{"formula": "m-zirconium oxide", "case": "complex formed by O-site Cl and Zr-site Sc, S = 1/2 center of charge +1 and roughly C1 symmetry, on the O site coordinated by 3 Zr at 2.09 Å on average", "xc": "PBEsol on HSE06 geometries", "remark": "this charge is never the stable one", "total spin-up minus spin-down population of the Cl atoms [electrons]": 0.15, "total spin-up minus spin-down population of the O atoms [electrons]": 0.86, "total spin-up minus spin-down population of the Sc atoms [electrons]": -0.01, "total spin-up minus spin-down population of the Zr atoms [electrons]": -0.01}